Simulation summary

## Ca2CrTaO6 (P2_1/c, no. 14)
r2SCAN+U results
calculated logarithmic volume derivative of the minimum direct bandgap: -0.56 eV
relative change in magnetic moment per unit volumetric strain, (dM/M)/(dV/V): 0.17
bulk modulus of elasticity: 185 GPa

## Na2Ni(C5O5)2·6H2O (P-1, no. 2)
r2SCAN+U+rVV10 results
calculated logarithmic volume derivative of the minimum direct bandgap: 1.33 eV
relative change in magnetic moment per unit volumetric strain, (dM/M)/(dV/V): 0.00
bulk modulus of elasticity: 21.1 GPa

## AlAs3O9 (Cc, no. 9)
r²SCAN results
calculated logarithmic volume derivative of the minimum direct bandgap: -1.57 eV
bulk modulus of elasticity: 58.7 GPa

## ScWN3 (R3c, no. 161)
r²SCAN results
calculated logarithmic volume derivative of the minimum direct bandgap: 0.71 eV
bulk modulus of elasticity: 194 GPa

## AsP2O7 (P1, no. 1)
r²SCAN results
calculated logarithmic volume derivative of the minimum direct bandgap: -1.80 eV
bulk modulus of elasticity: 46.2 GPa

## BaMg2(BO3)2 (P-1, no. 2)
r²SCAN results
calculated logarithmic volume derivative of the minimum direct bandgap: -5.44 eV
bulk modulus of elasticity: 56.9 GPa

## Tl3TaS4 (I-43m, no. 217)
r2SCAN+rVV10 results
calculated logarithmic volume derivative of the minimum direct bandgap: 2.88 eV
bulk modulus of elasticity: 27.7 GPa

## C16H15NO2 (P-1, no. 2)
r2SCAN+rVV10 results
calculated logarithmic volume derivative of the minimum direct bandgap: 1.94 eV
bulk modulus of elasticity: 10.0 GPa

## ZnIn2Te4 (I-42m, no. 121)
r2SCAN+rVV10 results
calculated logarithmic volume derivative of the minimum direct bandgap: -1.62 eV
bulk modulus of elasticity: 32.4 GPa

## HoCu3Fe4O12 (Im-3)
r2SCAN+U results
remark: 4f levels left out; 4f moments left out
calculated logarithmic volume derivative of the minimum direct bandgap: 1.72 eV
relative change in magnetic moment per unit volumetric strain, (dM/M)/(dV/V): 0.14
bulk modulus of elasticity: 213 GPa

## Zr7O8N4 (P-1)
r²SCAN results
calculated logarithmic volume derivative of the minimum direct bandgap: 1.67 eV
bulk modulus of elasticity: 183 GPa

## YCuSnTe3 (Cmcm, no. 63)
r2SCAN+rVV10 results
calculated logarithmic volume derivative of the minimum direct bandgap: -0.23 eV
bulk modulus of elasticity: 45.8 GPa